Calculated properties

When the elementary step CO2* → CO* + O* on CO-precovered Ru(0001) (5.9 CO/nm²) (A = 1.02 nm²) is calculated with harmonic transition-state theory on rev-vdW-DF2 (remark: this method missed its lab check on clean surfaces' barriers), the log10(k_f/s⁻¹) at 200 °C is 10.7, the log10(k_f/s⁻¹) at 300 °C is 11.2, the log10(k_f/s⁻¹) at 400 °C is 11.5 and the log₁₀(k_−1/s⁻¹), reverse step, per site with θ = 1 for each reacting adsorbate, T = 300 °C is -0.6. When the surface reaction CH2CCHCH* + O* ⟶ CH2CCHC* + OH* on the Rh(111) slab is calculated with harmonic transition-state theory on rev-vdW-DF2 (remark: this method missed its lab check on barriers), the log₁₀(k_1/s⁻¹), forward step, per site with θ = 1 for each adsorbed reactant, T = 200 °C is 0.3, the log₁₀(k_1/s⁻¹), forward step, per site with θ = 1 for each adsorbed reactant, T = 300 °C is 2.6, the log₁₀(k_1/s⁻¹), forward step, per site with θ = 1 for each adsorbed reactant, T = 400 °C is 4.2 and the log₁₀(k_−1/s⁻¹), reverse step, per site with θ = 1 for each reacting adsorbate, T = 300 °C is 4.5. We ran harmonic transition-state theory on r2SCAN+rVV10//rev-vdW-DF2 on MoO2Cl2* → MoO2Cl* + Cl* on Mo(321) (remark: the same calculation in rev-vdW-DF2 missed its lab check on barriers; it probably has a faster way to split; no saddle, as the path falls straight to the products) and found that its log10(k_f/s⁻¹) at 200 °C is 11.2, its log10(k_f/s⁻¹) at 300 °C is 11.5, its log10(k_f/s⁻¹) at 400 °C is 11.8, its log₁₀(k_−1/s⁻¹), reverse step, per site with θ = 1 for each reacting adsorbate, T = 300 °C is 5.4 and its log10 of the reactive sticking coefficient at 300 °C is 0.0. When the reaction HCl* → Cl* + H* on Ir(111) precovered with 5.8 O per nm² (1.03 nm² cell) is calculated with harmonic transition-state theory on rev-vdW-DF2 (remark: this method missed its lab check on clean surfaces' barriers; an adsorbed state may be short-lived), the log10(k_f/s⁻¹) at 200 °C is 11.4, the log10(k_f/s⁻¹) at 300 °C is 11.6 and the log10(k_f/s⁻¹) at 400 °C is 11.7. When the reaction Al(C2H5)* + H* → Al* + C2H6* on Al/Co-terminated CoAl(110) is calculated with harmonic transition-state theory on optB88-vdW//rev-vdW-DF2 (remark: the same calculation in rev-vdW-DF2 missed its lab check on barriers), the log₁₀(k_1/s⁻¹), forward step, per site with θ = 1 for each adsorbed reactant, T = 200 °C is -7.6, the log₁₀(k_1/s⁻¹), forward step, per site with θ = 1 for each adsorbed reactant, T = 300 °C is -4.0, the log₁₀(k_1/s⁻¹), forward step, per site with θ = 1 for each adsorbed reactant, T = 400 °C is -1.5 and the log₁₀(k_−1/s⁻¹), reverse step, per site with θ = 1 for each reacting adsorbate, T = 300 °C is 3.0.